DFT results

Task: estimate the DFT (r2SCAN) result for ZrNb2Si in Cmcm.
Answer: E_f -0.51 eV/atom

Q: What does r2SCAN+rVV10 give for C18H18N2O8 in P-1?
A: The E_f is -0.42 eV/atom.

Q: What does DFT (r2SCAN) give for Sc2NiPdGa4 in Amm2?
A: The E_f is -0.73 eV/atom.

Task: estimate the DFT (r2SCAN) result for CoNi3 in Cmmm.
Answer: E_f 0.01 eV/atom

Q: What does DFT (r2SCAN) give for Ca2MgIr4Sn3 in P-4m2?
A: The E_f is -0.51 eV/atom.

Task: estimate the DFT (r2SCAN) result for ErCu(TeO3)2Cl in P21/c.
Answer: E_f -1.74 eV/atom

Task: estimate the DFT (r2SCAN) result for Ra3Cr2H12 in P-3m1.
Answer: E_f -0.39 eV/atom

Q: What does r2SCAN+rVV10 give for C6H14CuN2O6 in P21?
A: The E_f is -0.58 eV/atom.

Q: What does DFT (r2SCAN) give for Ce(BH4)3 in Fm-3c?
A: The E_f is -0.33 eV/atom.

Task: estimate the r2SCAN+rVV10 result for Au2O(TeO3)2 in Pba2.
Answer: E_f -0.65 eV/atom

Task: estimate the DFT (r2SCAN) result for SrHCl3 in P21/c.
Answer: E_f -1.92 eV/atom

Task: estimate the r2SCAN+rVV10 result for K2Ag2Te3 in Cmcm.
Answer: E_f -0.61 eV/atom

Q: What does DFT (r2SCAN) give for Sc2Rh5InSi2 in P4/mbm?
A: The E_f is -1.00 eV/atom.

Task: estimate the DFT (r2SCAN) result for HfZn2In in P4/mmm.
Answer: E_f -0.25 eV/atom

Task: estimate the DFT (r2SCAN) result for Dy4O4(BO3)Cl in P21/c.
Answer: E_f -3.63 eV/atom

Q: What does DFT (r2SCAN) give for Sc6BiAs3P2 in C2/m?
A: The E_f is -1.46 eV/atom.